DFT results

[r2SCAN with a full core hole] amorphous InGaZnO4 cooled from the melt at 270 K/ps, O atom (neighbours Zn at 2.00 Å (which has 4 O), Ga at 2.00 Å (5 O), In at 2.12 Å (6 O), Zn at 2.22 Å (4 O)), defect-free, quenched sample 4, rearranged to a lower form, 1 eV broadening, energy scale calibrated to ZnO's measured peak (remark: such values missed their lab check; a learned potential made the glass): O K-edge XANES onset energy at σ = 0.25 Mb = 531.69 eV, spectral centroid Ec of the oxygen K-edge absorption in the range 528 to 548 eV = 538.36 eV, photon energy of the 1st of 2 absorption maxima at the oxygen K edge = 534.7 eV, photon energy of O K-edge absorption peak 2 of 2 = 539.5 eV